Calculated properties

| compound | symmetry | method | remark | formation energy per atom [eV per atom] |
|---|---|---|---|---|
| La$_2$Zr$_3$Zn$_2$ | R3m | HSE06 hybrid DFT | - | -0.1 |
| ordered BiTa$_{0.5}$Nb$_{0.5}$O$_4$ | C2 | SevenNet-0 (machine-learned potential) | - | -2.2 |
| W$_2$NbAl | P4$_2$/mmc | TM | - | -0.1 |
| LaZnGa$_2$ | R$\bar{3}$m | LAK | doubtful: it includes the strain energy of another functional's geometry | -0.5 |